Calculated properties

r2SCAN+rVV10 run on amorphous SiO2 with 4.1 OH/nm², band of the bend of OH bonded to Si (mixed with the Si-O stretch of OH bonded to Si; motion of the slab's own bonds; the 2nd highest in wavenumber of 3 such; one mode per cell) at the reacting site before the step O-H* + (O)2Hf(C5H5)(NMe2)* → (O)3Hf(C5H5)* + HNMe2 (earlier: HfCp(NMe2)3 binds at O-H and loses NMe2 as HNMe2, then the grafted group loses NMe2 as HNMe2 to another O-H), 1.5 nm² cell (remark: such values missed their lab check in r2SCAN+rVV10; one small patch, and a learned potential made the glass) finished: harmonic frequency ω = 1061 cm⁻¹